DFT results

At the r2SCAN+rVV10 level, H2S adsorbed on bare monoclinic ZrO2(-111) (coverage 0.75 per nm², intact) (remark: at best metastable, as a reacted form is lower in r2SCAN+rVV10) shows a Bader net charge on the adsorbed molecule or its fragments of 0.03 e and a vacuum energy level shift on adsorption of -0.10 eV. At the r2SCAN+rVV10 level, benzaldehyde adsorbed on Ru(0001), with a quarter layer of O in hcp hollows (2×2) (molecularly adsorbed at 0.99 per nm²) (remark: a bond of the surface opens) shows a Bader net charge on the adsorbed molecule or its fragments of -0.28 e and a Φ(with adsorbate) − Φ(without adsorbate) of -0.81 eV. At the rev-vdW-DF2 level, CHCCCH₂CHCO adsorbed on the Rh(211) surface shows a net adsorbate charge (Bader partitioning of the electron density) of -0.77 e, an adsorption-induced work function change at a coverage of one adsorbate per 1.07 nm² of -0.37 eV and a maximum harmonic vibrational wavenumber of the adsorbate of 2993 cm^-1. According to rev-vdW-DF2, MoOI₃ on O-precovered Mo(110) (8.0 O/nm²) (slab area 1.12 × 10⁻¹⁴ cm² per cell) (remark: the layer rearranges into a higher form than its reference, and a lower one may exist) has a net adsorbate charge (Bader partitioning of the electron density) of -1.30 e, a change in surface work function after adsorption of -0.47 eV and a maximum harmonic vibrational wavenumber of the adsorbate of 511 cm^-1. According to rev-vdW-DF2, MoONCl₂ bound to the (001) face of β-Mo₂N terminated by both molybdenum and nitrogen has a net adsorbate charge (Bader partitioning of the electron density) of -1.69 e, an adsorption-induced work function change at a coverage of one adsorbate per 1.08 nm² of 0.70 eV and a maximum harmonic vibrational wavenumber of the adsorbate of 772 cm^-1. At the r2SCAN+rVV10 level, H₂S on the TiN(111) surface passivated by 1 ML of oxygen in the next nitrogen lattice sites, a third of it O-H groups and the rest bare O (molecularly adsorbed at 1.08 per nm²) (remark: an idealized termination) shows a Bader net charge on the adsorbed molecule or its fragments of 0.03 e and a Φ(with adsorbate) − Φ(without adsorbate) of 0.39 eV. According to r2SCAN+rVV10, WF₆ on an amorphous SiO₂ surface with an Si-CH₃ density of 4.1 nm⁻² (molecularly adsorbed at 0.69 per nm²) (remark: one small patch, and a learned potential made the glass) has a Bader net charge on the adsorbed molecule or its fragments of -0.05 e and a vacuum energy level shift on adsorption of 0.06 eV. According to r2SCAN+rVV10, SiMe3(OH) adsorbed on Si(100)-(2×1), with one OH and one H on each dimer, and every OH on the same side of the row (molecularly adsorbed at 0.85 per nm²) has a Bader net charge on the adsorbed molecule or its fragments of 0.01 e and a vacuum energy level shift on adsorption of -0.17 eV. At the rev-vdW-DF2 level, SiCl2CH3 adsorbed on Si-terminated tetragonal MoSi2(112) (remark: some starts fell apart, so it may be short-lived) shows a net adsorbate charge (Bader partitioning of the electron density) of -0.14 e, an adsorption-induced work function change at a coverage of one adsorbate per 1.24 nm² of 0.13 eV and a maximum harmonic vibrational wavenumber of the adsorbate of 3032 cm^-1. At the rev-vdW-DF2 level, O₂* on CH₂CHCH₂-precovered Ir(111), 1.9 CH₂CHCH₂ nm⁻² (slab area 1.03 × 10⁻¹⁴ cm² per cell) shows a net adsorbate charge (Bader partitioning of the electron density) of -0.78 e, a change in surface work function after adsorption of 0.25 eV and a maximum harmonic vibrational wavenumber of the adsorbate of 646 cm^-1. According to r2SCAN+rVV10, acetylacetone (enol) adsorbed on hydroxylated monoclinic HfO2(001), with 7.6 bridging OH per nm² (coverage 0.95 per nm², intact) (remark: at best metastable, as a reacted form is lower in r2SCAN+rVV10) has a Bader net charge on the adsorbed molecule or its fragments of -0.02 e and a vacuum energy level shift on adsorption of -0.94 eV. According to r2SCAN+rVV10, WCl₅/RuAl(110), clean surface (molecularly adsorbed at 1.00 per nm²) (remark: at best metastable, as a reacted form is lower in r2SCAN+rVV10) has a Bader net charge on the adsorbed molecule or its fragments of -1.21 e, a Φ(with adsorbate) − Φ(without adsorbate) of 0.89 eV and an absolute value of the Hirshfeld magnetic moment on the adsorbate of 1.23 μB. According to rev-vdW-DF2, CH₃NCH adsorbed on the Co/Si-terminated CoSi₂(110) surface has a net adsorbate charge (Bader partitioning of the electron density) of -1.00 e, an adsorption-induced work function change at a coverage of one adsorbate per 1.21 nm² of -0.70 eV and a maximum harmonic vibrational wavenumber of the adsorbate of 3037 cm^-1. According to r2SCAN+rVV10, SiMe3Cl adsorbed on bare Pt(111) (coverage 0.94 per nm², intact) (remark: at best metastable, as a reacted form is lower in r2SCAN+rVV10) has a Bader net charge on the adsorbed molecule or its fragments of 0.11 e and a Φ(with adsorbate) − Φ(without adsorbate) of -1.20 eV. At the rev-vdW-DF2 level, Ta((CH3)3CNH2)(NH) adsorbed on N-terminated ε-TaN(10-11) shows a net adsorbate charge (Bader partitioning of the electron density) of -0.06 e, an adsorption-induced work function change at a coverage of one adsorbate per 1.12 nm² of -1.31 eV and a maximum harmonic vibrational wavenumber of the adsorbate of 3333 cm^-1. According to r2SCAN+rVV10, GaMe3 adsorbed on fluorinated wurtzite ZnO(10-10), with 11.9 F per nm² (molecularly adsorbed at 0.75 per nm²) (remark: partly dissociated, with a bond stretched by over 18%; the surface is metastable, as it has a lower form; at best metastable, as a reacted form is lower in r2SCAN+rVV10; a bond of the surface opens) has a Bader net charge on the adsorbed molecule or its fragments of 0.33 e and a vacuum energy level shift on adsorption of -1.13 eV. According to r2SCAN+rVV10, RuCp2 adsorbed on amorphous Al2O3 with 7.2 OH per nm² (molecularly adsorbed at 0.90 per nm²) (remark: one small patch, and a learned potential made the glass; the surface is metastable, as it has a lower form) has a Bader net charge on the adsorbed molecule or its fragments of 0.02 e and a vacuum energy level shift on adsorption of -0.19 eV. According to rev-vdW-DF2, C₂H₅ adsorbed on the Al/Rh-terminated RhAl(110) surface has a net adsorbate charge (Bader partitioning of the electron density) of -0.20 e, an adsorption-induced work function change at a coverage of one adsorbate per 1.01 nm² of -0.22 eV and a maximum harmonic vibrational wavenumber of the adsorbate of 2997 cm^-1. At the rev-vdW-DF2 level, adsorbed Al(N(CH₃)₂) fragment on the mixed Al–Co-terminated (110) facet of CoAl shows a net adsorbate charge (Bader partitioning of the electron density) of 0.87 e, an adsorption-induced work function change at a coverage of one adsorbate per 0.91 nm² of -0.50 eV and a maximum harmonic vibrational wavenumber of the adsorbate of 2983 cm^-1. At the r2SCAN+rVV10 level, SiHMe3 adsorbed on Si0.5Ge0.5(100)-(2×1), with one H on each dimer atom (molecularly adsorbed at 0.82 per nm²) (remark: one random arrangement of the alloy) shows a Bader net charge on the adsorbed molecule or its fragments of -0.01 e and a vacuum energy level shift on adsorption of -0.17 eV. According to rev-vdW-DF2, SiHOC(CH3)(CHC(CH3)(O)) adsorbed on Cu(111) has a net adsorbate charge (Bader partitioning of the electron density) of 0.03 e, an adsorption-induced work function change at a coverage of one adsorbate per 0.9 nm² of -1.05 eV and a maximum harmonic vibrational wavenumber of the adsorbate of 3091 cm^-1. According to r2SCAN+rVV10, InMe3 adsorbed on bare bixbyite In2O3(111) (molecularly adsorbed at 0.56 per nm²) (remark: at best metastable, as a reacted form is lower in r2SCAN+rVV10) has a Bader net charge on the adsorbed molecule or its fragments of 0.11 e and a vacuum energy level shift on adsorption of -0.30 eV.